HSE06 predicts that a N substitutional on O (N$_{O}$) in cubic Y$_2$O$_3$ (charge +2, spin 1/2, about C1 symmetry, nucleus: Y with 6 O at 2.16 to 2.56 Å, 3.43 Å from the atom with the most spin, mean of 2 alike) (remark: the isotropic part lacks core polarization) has an isotropic HFCC of ⁸⁹Y of -4.47 MHz and an Y-89 axial HFCC b (A∥ = a$_{iso}$ + 2b) of -0.76 MHz.